Simulation summary

| crystal | symmetry | method | remark | result |
|---|---|---|---|---|
| TlMgInI₂Br₄ | C2 | DFT-PBEsol | - | hole mass (harmonic mean over directions) 0.802 m_e; shear modulus (Hill average) 6.46 GPa; Young's modulus (Hill average) 17.25 GPa; Poisson's ratio (Hill average) 0.336; longitudinal speed of sound in a polycrystal 2.323 km/s |
| RbNa₂BN₂ | I4/mmm | DFT-PBEsol | - | hole mass (harmonic mean over directions) 2.227 m_e; shear modulus (Hill average) 16.00 GPa; Young's modulus (Hill average) 42.91 GPa; elastic constant C11 80.03 GPa; elastic constant C12 22.77 GPa |
| In₃Ga₂AlSb₆ | C222 | DFT-r2SCAN | - | hole mass (harmonic mean over directions) 0.057 m_e |
| La₂SrSnO₆ | R3̄ | DFT-r2SCAN | - | hole mass (harmonic mean over directions) 1.215 m_e; shear modulus (Hill average) 49.98 GPa; Young's modulus (Hill average) 127.3 GPa; elastic constant C11 206.7 GPa; elastic constant C12 89.57 GPa |
| ZnSbS₃ | C2/m | TASK | - | hole mass (harmonic mean over directions) 0.703 m_e |
| BeCdSn₂P₄ | I4̄ | DFT-r2SCAN | - | hole mass (harmonic mean over directions) 0.213 m_e; shear modulus (Hill average) 41.34 GPa; Young's modulus (Hill average) 104.1 GPa; elastic constant C11 107.8 GPa; elastic constant C12 53.00 GPa |
| ZnHgGe₂O₆ | R3 | DFT-PBEsol | - | hole mass (harmonic mean over directions) 1.547 m_e; shear modulus (Hill average) 96.63 GPa; Young's modulus (Hill average) 248.0 GPa; elastic constant C11 363.9 GPa; elastic constant C12 148.8 GPa |
| K₂NaAg₃Sb₂ | R3̄m | r2SCAN-L | doubtful | hole mass (harmonic mean over directions) 0.801 m_e |
| Ga₂Al₄P₃As₃ | P3m1 | DFT-PBEsol | - | hole mass (harmonic mean over directions) 0.304 m_e; shear modulus (Hill average) 42.84 GPa; Young's modulus (Hill average) 108.6 GPa; elastic constant C11 140.8 GPa; elastic constant C12 52.59 GPa |
| CsCaAs | P4/nmm | DFT-PBEsol | doubtful | hole mass (harmonic mean over directions) 1.021 m_e |
| InAl₃P₂Sb₂ | P3m1 | DFT-r2SCAN | - | hole mass (harmonic mean over directions) 0.274 m_e |
| ScAl4As5 | I-4 | AM05 | doubtful | hole mass (harmonic mean over directions) 0.543 m_e |
| K₂CdPbO₄ | P2/m | DFT-r2SCAN | - | hole mass (harmonic mean over directions) 1.431 m_e |
| BaMgSbH | P3m1 | DFT-PBEsol | - | hole mass (harmonic mean over directions) 0.396 m_e; shear modulus (Hill average) 25.68 GPa; Young's modulus (Hill average) 62.17 GPa; elastic constant C11 92.16 GPa; elastic constant C12 31.28 GPa |
| CdGa₂Se₂ | R3̄m | DFT (LDA) | - | hole mass (harmonic mean over directions) 0.481 m_e |
| BaSr₂Tl₄O₉ | R32 | HLE17 | doubtful | hole mass (harmonic mean over directions) 1.768 m_e |